Calculated properties

When a complex of H at an interstitial site and F at an interstitial site in gallium mononitride (net spin moment: 1 μB for charge +1, 0 μB for charge 0, metastable defect configuration for charge 0) is calculated with DD-r²SCAN (remark: the same atoms are lower as another defect), the mass-weighted displacement ΔQ between charge states +1 and 0 is 5.26 amu^½ Å and the maximum ionic displacement between the +1 and 0 charge states is 0.57 Å. When a complex of a Fe-for-Ga substitution and a Be-for-Ga substitution in monoclinic gallium sesquioxide (charge -1, spin 5/2, on the Ga site with 4 O at a mean 1.84 Å and the Ga site with 6 O at a mean 2.00 Å, about C1 symmetry, nucleus: Fe with 6 O at 1.91 to 2.26 Å, part of the defect and with the most spin) is calculated with PBEsol on HSE06 geometries (remark: transition-metal guests' couplings missed their lab check; the orbital term is left out, and may be large), the isotropic ⁵⁷Fe hyperfine coupling constant A_iso is -16.0 MHz and the ⁵⁷Fe dipolar hyperfine parameter A_dip (A∥ = A_iso + 2A_dip) is 0.19 MHz. When the W impurity at a coherent Ir(111)–Ru(0001) interface (one solute atom per 0.77 nm², with Ru strained 0.5% and 0.5% to fit a 1:1 surface-cell match at 0° rotation) is calculated with PBEsol (remark: the same calculation in r2SCAN missed its lab check; an idealized interface, with no sites tried inside the Ru; the conductor would break within itself first), the change in ideal work of separation per segregant atom, Rice-Wang thermodynamic model, segregant on the Ir fracture surface (negative if embrittling) is -0.47 eV. When the band of the antisymmetric Ga-C stretch of CH3 bonded to Ga (one mode per cell) at the reacting site after the step GaMe3 → GaMe2* + Me* on bare Ru(0001) surface (1.0 nm² supercell) is calculated with rev-vdW-DF2 (remark: not checked against measurements; the product may have lower forms), the per-cell infrared absorption intensity for light polarized normal to the surface is 0.3 km/mol. When HF2⁻/NH4⁺ etching of the Si-H bond of SiF3-H in water (3 additional explicit water molecules, 1 M preassociated etchant, associative pathway) is calculated with LC-ωPBE-D3(BJ)/SMD//B3LYP-D4 (remark: this method missed its lab check), the ΔG of the reactant complex vs. separated reactants (25 °C) is 32.3 kJ/mol, the Gibbs energy change from the separated reactants to the first intermediate (adduct) at 25 °C is 8.4 kJ/mol, the Gibbs energy at 25 °C of the second transition state, where the silicon–fluorine bond forms, referenced to infinitely separated reactants is 19.6 kJ/mol, the Gibbs free energy of the second intermediate (adduct) relative to the separated reactants at 25 °C is -3.4 kJ/mol, the Gibbs free energy change for forming the third intermediate (adduct) from the isolated reactants at 25 °C is -20.0 kJ/mol and the ΔG(TS4) relative to reactants at infinite separation, Si-F forms, H transfer, 25 °C is 8.3 kJ/mol. When Be migration by the vacancy mechanism in IrO2 in P42/mnm (on Ir's site, paired with a vacancy of Ir, rich limits set by the pure elements or spontaneous vacancies, ignoring other compounds) is calculated with optB86b-vdW on r²SCAN geometries (remark: the same calculation in r2SCAN missed its lab check; a structure wasn't relaxed in its final electronic state; a lower path may be missing; diffusion in real samples may be far faster), the diffusion activation energy at the equilibrium vacancy concentration under Ir-rich conditions is 6.66 eV and the diffusion activation energy at the equilibrium vacancy concentration under O-rich conditions is 3.82 eV. We ran RPBE on r²SCAN geometries on Mg migration by the vacancy mechanism in NbSi2 in P6222 (on Si's site, paired with a vacancy of Si) (remark: not checked against measurements; activation energies built on it missed their lab check) and found that its diffusion barrier along [001] is 0.89 eV, its upper limit on the migration energy for diffusion in all three dimensions is 1.30 eV and its highest transition-state energy among the impurity hops, referenced to the ground-state impurity–vacancy complex is 0.37 eV. We ran r2SCAN on Ge at the coincidence-lattice interface between Cu(111) and Si-terminated 3C-SiC(111) (area per solute 0.72 nm², supercell with 13:9 surface cells, rotation angle 13.9°, in-plane strains in SiC of -1.4% and -1.4%) (remark: not checked against measurements; an idealized interface, with no sites tried inside the SiC) and found that its energy change on moving the solute from a substitutional site in bulk Cu to the most stable segregation site is -0.45 eV. When a complex of a Ta-for-Hf substitution and a C-for-O substitution in o-hafnium(IV) oxide in #29 (charge 0, spin 1/2, on the O site with 3 Hf at a mean 2.10 Å, about C1 symmetry, nucleus: O with 3 Hf at 2.03 to 2.13 Å, 2.91 Å from the atom with the most spin) is calculated with HSE06 (remark: this charge is never the stable one; the electron may be partly the host's own), the PAW-sphere p spin population of the atom is 0.013 electrons. When a single W adatom on Au(111) under 1.5% of biaxial compression is calculated with PBEsol (remark: the same calculation in r2SCAN+rVV10 missed its lab check on metal adatoms; the adatom is metastable, as it's lower once it enters or rearranges the surface), the ΔE_ads from the free atom (negative = exothermic) is -3.481 eV. When [Hg(C5H7O2)(OH)]⁰(aq) (linear, singlet, ligand bound by 1 C; ligand, in any protonation state: acetylacetonate) is calculated with B3LYP-D4/C-PCM with no outer waters, the highest harmonic vibrational frequency is 3772 cm^-1. We ran rev-vdW-DF2//r²SCAN+rVV10 on CH4 adsorbed on fluorinated hexagonal La2O3(0001) with 15.0 F per nm² (molecular adsorption, coverage 0.83 nm⁻²) (remark: not checked against measurements; one of several forms of this termination; the surface is metastable, as it has a lower form) and found that its E_slab+ads − E_slab − E_ads,free is -0.16 eV. We ran PBEsol ΔSCF on r²SCAN+rVV10 geometries on a Si atom (bonded to 4 Cl, and to 2 N of the surface) of intact adsorbed SiCl4 on AlN(10-10) fully covered with Al-NH2 and N-H groups (one NH2 per top Al, one H per top N) (1.08 nm⁻² coverage) (remark: not checked against measurements) and found that its silicon 2p3/2 core-electron binding energy shift (ΔCEBE) from Si bonded to 4 Cl in gaseous SiCl4 is -3.51 eV. When an ordered monolayer of the sulfonic acid C4H10O3S (R-SO3H → RSO3* + ½ H2, R = butyl) on clean NiAl(110) is calculated with r²SCAN+rVV10 on rev-vdW-DF2 geometries (remark: this kind of calculation missed its lab check), the surface coverage giving the lowest energy per molecule, out of 3.46 and 4.33 is 3.46 molecules/nm². When the gas-phase dissociative ionization e⁻ + GaMe2(iPr-amd) → GaMe2⁺ + iPr-amd + 2 e⁻ (iPr-amd: N,N'-diisopropylacetamidinato) is calculated with r²SCAN-D4//ωB97X-D3(BJ) (remark: not checked against measurements), the thermodynamic energy threshold E_thr at 0 K is 10.09 eV. When a C atom (in a molecule with no bond to the surface; bonded to 2 H and 2 C) of intact adsorbed Si(nPr)Cl3 on pristine Cu(111) (1.14 nm⁻² coverage) is calculated with RPBE ΔSCF on r²SCAN+rVV10 geometries (remark: not checked against measurements; at best metastable, as a reacted form is lower), the core-level C 1s binding-energy shift (relative to C bonded to 2 H and 2 C in gaseous Si(nPr)Cl3, after adding the adsorbate-free surface's work function) is -1.27 eV. We ran r2SCAN on Ag in Fm-3m (in tension along [111], other stresses relaxed) (remark: not checked against measurements; in r2SCAN an instability sets in before the peak) and found that its engineering strain at the peak of the tensile stress–strain curve is 21.3 %. We ran binary-encounter-Bethe (BEB) theory on Hartree-Fock orbitals with an ωB97M-V threshold on gaseous As(SiH3)3 (name: tris(silyl)arsine) (remark: this method missed its lab check) and found that its maximum total EI cross section is 17.0 Å². We ran r2SCAN on an O atom (bonded to 3 In and 1 Zn; 2.52 Å from the defect) at an O vacancy (charge +2; the missing O was bonded to 3 In; nearest metals In at 2.1 Å, In at 2.3 Å, In at 2.4 Å, In at 3.0 Å and In at 3.2 Å) in amorphous 5:1:6 indium-gallium-zinc oxide (remark: not checked against measurements; a learned potential made the glass; without the cell's charged background, about 0.2 eV higher per unit of positive charge; with the core hole its sign may differ) and found that its initial-state O 1s core-level shift (CLS) from the mean O binding energy in the defect-free film is 0.20 eV and its initial-state contribution to the O 1s binding energy shift, referenced to the same atom with no defect present is 0.52 eV. When Bi on Si's site in diamond cubic Si in Fd-3m (charge 0, spin 1/2, about Td symmetry, nucleus: Si with 4 Si at 2.36 Å, 3.86 Å from the atom with the most spin, mean of 12 alike) is calculated with HSE06 (remark: the cell is far too small for this state), the net spin within the atom's Voronoi cell is 0.009 electrons, the PAW-sphere p spin population of the atom is 0.001 electrons and the d-orbital spin population in the atom's PAW sphere is 0.001 electrons. We ran HSE06 on a missing Si atom near the SiO2/4H-SiC(11-20) interface (distance to interface 1: 5.3 Å, within 4H-SiC, site coordination: 4 C) (remark: one site in one model) and found that its net spin moment, q = -4 is 0.00 μB and its shortest C···C separation across the vacancy, charge state -4 is 3.36 Å. When a Na-for-Si substitution in zircon (ZrSiO4) is calculated with r²SCAN with HSE06 band edges + a polaron self-interaction correction (remark: an unsure finite-size correction; the host's gap may be too narrow; the carriers probably lie mostly on the host's atoms), the ε(3-/2-) − Ev is 2.70 eV and the Ec − ε(3-/2-) is 3.75 eV. When substitutional As on the Ti site 4.2 Å below the Si-terminated C49-TiSi2(021) surface (axes labelled so that a < c < b) is calculated with rev-vdW-DF2 (remark: this method missed its lab check on pure metals; the real surface would probably be partly covered by its own adatoms), the substitution energy E_sub with AsH3 gas minus 3/2 H2 as the As reservoir and solid Ti as the Ti reservoir is 3.77 eV. We ran r²SCAN+rVV10 on rev-vdW-DF2 geometries on an ordered monolayer of the phosphonic acid C18H39O3P (R-PO(OH)2 → RPO3H* + ½ H2, R = octadecyl) on bare TiN(100) (3.2 molecules per nm², 2 per cell) (remark: not checked against measurements) and found that its reaction energy per molecule relative to the uncoated surface and gas-phase molecules (negative = favorable) is -4.79 eV and its surface work function prior to functionalisation is 2.79 eV.